DFT results

Task: estimate the r2SCAN+rVV10 result for merenskyite (PdTe2).
Answer: magnetization M 0.00 Bohr magnetons per atom

Task: estimate the r2SCAN result for Ac2Sn2O7 (Fd-3m).
Answer: magnetization M 0.00 Bohr magnetons per atom

Q: What does r2SCAN+U give for TaV3O4(PO4)4 (#79)?
A: The magnetization M is 0.00 Bohr magnetons per atom.

Task: estimate the r2SCANh result for ScTaO4 (#88).
Answer: magnetization M 0.00 Bohr magnetons per atom

Q: What does r2SCAN give for SrCaYCu2Si2S (#160)?
A: The magnetization M is 0.00 Bohr magnetons per atom.

Task: estimate the r2SCAN result for PrCd3P3 (#194) (remark: 4f moments left out).
Answer: magnetization M 0.00 Bohr magnetons per atom

Q: What does r2SCAN+U give for MnGe(BO3)2 (R-3)?
A: The magnetization M is 0.00 Bohr magnetons per atom.

Q: What does r2SCAN give for Li2Ni6RhH9 (#71) (remark: the magnetic order is undecided)?
A: The magnetization M is 0.00 Bohr magnetons per atom.

Q: What does r2SCAN+U give for ordered Zr0.8Ti0.2O (#157)?
A: The magnetization M is 0.00 Bohr magnetons per atom.

Task: estimate the r2SCAN result for Li3Ba2AgTe4 (#26).
Answer: magnetization M 0.00 Bohr magnetons per atom

Q: What does HSE06 give for HfTi2O6 (Pbcn)?
A: The magnetization M is 0.00 Bohr magnetons per atom.

Task: estimate the r2SCANh result for Li5Sc4MoIr4AuSn5 (I-4).
Answer: magnetization M 0.00 Bohr magnetons per atom